Computed values

CdGeP2 chalcopyrite, tellurium-on-phosphorus substitution, 1 in 16 by PBEsol+D3 (remark: doubtful: it includes the strain energy of another functional's geometry) → ΔE_sub 1.01 eV